Within r2SCAN+U+rVV10, V2MoO7 (Cc) is found to have a formation energy of -2.20 eV per atom.
Within r2SCAN+rVV10, Bi2Cd2Mn3In2Ga2Te8 (Pmm2) is found to have a modulus of elasticity in shear of 13 GPa and a Young's modulus of 34 GPa.